Computed values

* ordered HfS₁.₅Se₀.₅ (C2/m, monoclinic): PET-MAD-S 1.6+D3(BJ) (machine-learned potential) lowest Γ-point phonon frequency excluding acoustic modes (imaginary reported as negative) 43.26 cm-1
* K₂TeAt₆ (I4/m, tetragonal): HSE06 mass density 5.800 g/cm3, average distance from each atom to its closest neighbor 3.213 angstrom, cell length a 8.178 angstrom, c-axis lattice parameter 12.55 angstrom, average distance from the K site to its 8 nearest neighbors 3.964 angstrom
* V6NiGe (Pm-3): SevenNet-l3i5 (machine-learned potential) mean atomic volume 13.2 Å3/atom
* 21R-SiC, 8 GPa: r²SCAN (V − V_0)/V_0 -3.247 %